crystal & space group & case & method & remark & formation enthalpy [eV] \\
\hline
CaY₆Se₈ & Fm-3m & neutral V_Y defect, 60-atom cell, from the pure elements & SG4 & doubtful: it includes the strain energy of another functional's geometry & 1.6 \\